Simulation summary

compound & space group & system & functional & remark & result \\
\hline
gaseous Ni(OH)2 & - & name: dihydroxonickel & ωB97M-V//ωB97X-D3(BJ) & not checked against measurements & vertical ionization potential 10.58 eV; adiabatic IP 10.25 eV; vertical first electron affinity 1.36 eV; AEA 1.62 eV; negative-ion vertical detachment energy 1.82 eV \\
an adatom of O on the Se face on free-standing monolayer MoSSe (Janus 2H) & - & - & rev-vdW-DF2 & not checked against measurements & binding energy of the free neutral atom to the sheet (positive if bound) 2.81 eV \\
InGaZnO₄ (amorphous, low density, 4.75 g/cm³) & - & In atom (with a share of the trapped electrons; neighbours O at 2.12, 2.13, 2.25, 2.28 and 2.37 Å; nearest metal In at 2.80 Å; 2.38 Å from the defect) at an O vacancy holding one H (charge -1; as H on metal; the missing O was bonded to 2 In and 1 Zn; nearest metals In at 1.4 Å, In at 2.4 Å, Zn at 2.6 Å, Ga at 3.1 Å and In at 3.7 Å) & HSE06 ΔSCF on r²SCAN geometries & not checked against measurements; a learned potential made the glass; metals trap two of the electrons, and in HSE06 such forms are almost never as stable as charge +1; without the cell's charged background, about 0.2 eV higher per unit of positive charge & ΔEB(In 3d) with respect to the pristine-film In average -0.35 eV \\
amorphous In-Ga-Zn oxide (In:Ga:Zn = 1:3:6) & - & Zn atom (bonded to 4 O; 3.85 Å from the defect) at interstitial H (charge -1; as H on metal; nearest metals Zn at 1.6 Å, Zn at 1.7 Å, Ga at 2.3 Å, Zn at 2.9 Å and Zn at 3.0 Å) & LAK on r²SCAN geometries & such values missed their lab check; a learned potential made the glass; usually not the lowest form at this charge & zinc-67 quadrupolar coupling C_Q 32.4 MHz \\
α-cristobalite SiO₂(101) with 4.9 single Si-OH groups per nm² & - & reaction O-Ta(NMe2)4* + H → O-Ta(NMe2)3* + HNMe2 (ligand's removal by a hydrogen atom; following O-H* + Ta(NMe2)5 → O-Ta(NMe2)4* + HNMe2; the grafted Ta is bonded to one O of the surface), 1.63 nm² cell & RPBE//r²SCAN+rVV10 & not checked against measurements; an electron probably moves on adsorption; the surface has already gained unpaired spins & adsorption energy of the reactant before it reacts (negative values mean binding) -0.59 eV \\
Cu₂O(100) with bridging OH at an areal density of 5.6/nm², standing in for copper's native oxide & - & bis(tert-butylimido)bis(dimethylamido)molybdenum adsorbed, 1.43 nm² cell & transition-state theory on rev-vdW-DF2//r²SCAN+rVV10 & not checked against measurements & activation energy for molecular desorption from the Arrhenius equation at 250 °C 0.93 eV; log10[k_des,mol (s⁻¹)] at 150 °C 9.8; log10[k_des,mol (s⁻¹)] at 250 °C 11.9 \\
bare NiAl(110) & - & C atom (in C5CrO5; bonded to O and Cr; one of 4 alike) of reacted Cr(CO)6 (split into C5CrO5 (on Al and Ni) and CO (on Ni)), coverage 1.08 per nm² & PBEsol ΔSCF on r²SCAN+rVV10 geometries & its lab check passed, but had no case like this; other products may be lower & C 1s core-level binding energy relative to EF (calibrated against one experimental peak) 285.76 eV \\
single Mo adatom on one layer of pseudomorphic Ru on Rh(111) & - & - & PBEsol & the added element's arrangement is assumed & nearest-neighbor Ru distance at the saddle point of the minimum-barrier hop 2.24 angstrom; saddle-point height over the outermost atom of the clean surface, lowest-energy hopping path 1.70 angstrom; Bader charge at the saddle point for the most favorable hop 0.50 e; magnitude of the adatom's Hirshfeld spin moment at the transition state of the lowest-barrier hop 0.00 μB \\
anatase TiO₂ co-doped with 1 Al on Ti and 1 Cl on O sites per 16 formula units & - & lowest arrangement found, stress-free, space group P1 & HSE06 on r²SCAN+rVV10 geometries & not checked against measurements & calculated Eg 3.7 eV \\
wurtzite-structure GaN with 41.7% of its cation sites occupied by Lu & - & stress-free, one quasi-random Ga28Lu20N48 cell & r²SCAN+rVV10 & - & effective number of nearest neighbors of Ga 3.9; average bond length of Ga 1.976 angstrom; effective number of nearest neighbors of Lu 4.0; average bond length of Lu 2.170 angstrom; effective number of nearest neighbors of N 3.7; average bond length of N 2.034 angstrom \\
gaseous SiF(NMe2)2⁻ & - & singlet, anion of: bis(dimethylamido)fluorosilicon & ωB97X-D3(BJ) & - & Hirshfeld charge on Si -0.01 e; Hirshfeld charge on F -0.29 e; minimum Hirshfeld charge of any NMe2 ligand -0.36 e; max. Hirshfeld charge per NMe₂ ligand -0.34 e \\
a shorted capacitor of tetragonal (P4mm) PbTiO3 (001) between Pd(001) electrodes & - & 16 cation planes thick, ending in TiO2 below and PbO above, fcc Pd strained to fit the film, abrupt single-domain model, polarized toward the top interface & PBEsol with a finer k-mesh on r²SCAN+rVV10 geometries & the same calculation in HSE06 missed its lab check & EC − EF at the interface that the polarisation points away from 0.95 eV; EC − EF at the interface that the polarisation points towards 0.50 eV; hole SBH at the interface on the tail side of the polarization vector 0.72 eV; hole SBH at the interface on the head side of the polarization vector 1.18 eV \\
H₃PO₄-aided reaction of Si(OH)₃-NH₂ (SiN cluster model) with liquid water to break the Si-N bond & - & 3 further explicit waters, etchant at 1 mol/L, associative path & DLPNO-CCSD(T)/CBS//B3LYP-D4 plus ωB97M-V/SMD solvation & this method missed its lab check; in ωB97M-V/SMD it lies below a neighboring minimum, so is no barrier from that side & relative free energy of the second transition structure (H transfer) at 25 °C, with the sum of the isolated reactants set to zero -0.4 kJ mol⁻¹ \\
fragmentation pathway [WCl₆]⁺ → WCl₅ + [Cl]⁺ (gas phase) & - & - & ωB97M-V//ωB97X-D3(BJ) & not checked against measurements & dissociation energy at 0 K 4.69 eV \\
hydrogenated amorphous silicon carbide (SiC:H) with 42% H (modelled as Si40C44H60) & - & one N2 molecule & PBE0-D3(BJ) on r²SCAN+rVV10 geometries & not checked against measurements; the glass is a bond-switching model & energy of solution at the energetically preferred site (w.r.t. the free gas, negative means bound, median of 5 model cells) 0.01 eV \\
initially bare AlN(10-10), after replacing 3.2 N per nm² by 3 Cl each & - & reaction N(surface) + 3 HCl(g) → 3 Cl(surface) + NH3(g), 0.93 nm² cell & RPBE//r²SCAN+rVV10 & not checked against measurements & coverage-averaged reaction energy, 0 → this coverage -3.05 eV; coverage-averaged reaction energy, 2.2 nm⁻² → this coverage -1.27 eV \\
alpha-germanium & - & Mn_Ge defect, in its lowest form at each charge & HSE06 & - & change in defect formation energy at -1.5% volumetric strain under hydrostatic deformation, charge state 0 37 meV; change in defect formation energy at +1.5% volumetric strain under hydrostatic deformation, charge state 0 -39 meV; strain-induced change in formation energy of the defect in charge state 0, most favourable orientation, (001) biaxial strain of -2% -135 meV; formation enthalpy change of the defect in charge state 0 with uniaxial loading along [110] to -1% strain, preferred orientation -13 meV; formation enthalpy change of the defect in charge state 0 with uniaxial loading along [110] to +1% strain, preferred orientation -73 meV \\
TaS → Ta + S (gas phase) & - & - & ωB97M-V//ωB97X-D3(BJ) & not checked against measurements; includes a large, rough spin-orbit shift; a ground state's spin is unsure; an atom's spin-orbit lowering may be too small & bond strength (BDE, 0 K) 5.23 eV \\
tetragonal Hf₀.₅Zr₀.₅O₂ (P42/nmc) with cation sites 6.25% occupied by Al and O sites 1.56% vacant for compensation and 3.12% vacant uncompensated & - & stress-free, one quasi-random Hf15Zr15Al2O61 cell & r²SCAN+rVV10 & the cell is held, and may deform if free & effective frequency of the polar lattice vibrations 169 cm-1 \\
LaPd & Cmcm & r2SCAN structure, axes a < c < b & r²SCAN + SOC & - & areal ballistic conductance for transport normal to the (111) plane 0.653 ×10¹⁵ S/m² \\
gas-phase reaction Co(MeCp)(chd) → Co(MeCp) + chd & - & chd: 1,3-cyclohexadiene & a collision-limit estimate on ωB97M-V//PBE0-D3(BJ) & not checked against measurements; unsure, as CCSD(T) disagrees & log10 of an upper bound on the high-pressure rate constant in s⁻¹ at 200 °C -4.3; log10 of an upper bound on the high-pressure rate constant in s⁻¹ at 300 °C 0.1; log10 of an upper bound on the high-pressure rate constant in s⁻¹ at 400 °C 3.1 \\
WCl6 adsorbed on bare Si(100), with buckled dimers (p(2×2)) & - & coverage 0.85 per nm², intact & r²SCAN+rVV10 & partly dissociated, with a bond stretched by over 18%; at best metastable, as a reacted form is lower in r2SCAN+rVV10 & minimum Cl-Si distance between adsorbate Cl and surface Si 2.16 angstrom; largest change in W-Cl bond length on adsorption 0.474 angstrom \\
reaction in which H₂O₂ in water oxidizes the germanium–tellurium bond of the GeTe model cluster GeH₂(OH)-TeGeH₃ & - & 3 further explicit waters, etchant at 1 mol/L, multistep oxidation & LC-ωPBE-D3(BJ)/SMD//B3LYP-D4 & this method missed its lab check & relative Gibbs energy of TS4 (2 H transfers, 25 °C, separated reactants taken as zero) -129.5 kJ mol⁻¹; Gibbs energy of the fourth intermediate relative to the separated reactants (with the bond whole after the oxidant has split, 25 °C) -144.9 kJ/mol; Gibbs energy of the fifth transition state relative to the separated reactants (Ge-O forms, Ge-Te breaks and Te-O breaks, 25 °C) -115.5 kJ/mol; ΔG(separated reactants → product complex) at 25 °C -220.4 kJ mol⁻¹ \\
YAu₂Si₂ & I4/mmm & r2SCAN structure & PBEsol + Boltzmann transport with a constant mean free path & the same calculation in r2SCAN missed its lab check & Hall carrier density at 295 K from the absolute value of the average Hall coefficient 1.91 ×10²² cm⁻³; μH(295 K) per nm of mean free path 1.96 cm2/V·s \\